Formula & Symmetry & Case & Theory & Specific surface energy [J/m^2] \\
\hline
LaRhO3 & Pnma & (100) surface & r²SCAN & 1.51 \\
YWN2 & Pnma & (110) surface & r²SCAN & 2.19 \\
Sr₂Cr₂F₁₀·H₂O & Cmce & (111) face & r2SCAN+U & 0.63 \\
Ta₂VS₆ & Cm & (001) face & r2SCAN+rVV10 & 0.18 \\
Cs₃PdBr₅ & P4/mbm & (310) face & r2SCAN+rVV10 & 0.24 \\
Zr2NiAl3 & R-3m & (21-31) surface & r²SCAN & 2.04 \\
La₃AgN & Pnma & (001) face & r²SCAN & 0.86 \\
YBO₃ & P2₁/c & (101̄) face & r2SCAN+rVV10 & 1.05 \\
YInO3 & Pnma & (100) surface & r2SCAN+rVV10 & 1.58 \\
Sr₇Bi₃O₂ & I4/mmm & (101) face & r2SCAN+rVV10 & 0.59 \\
BaRu2O6 & P-31m & (11-22) surface & r²SCAN & 0.76 \\
PdIn₃₂As₇P₂₄ & Cm & (111) face & r2SCAN+rVV10 & 0.79 \\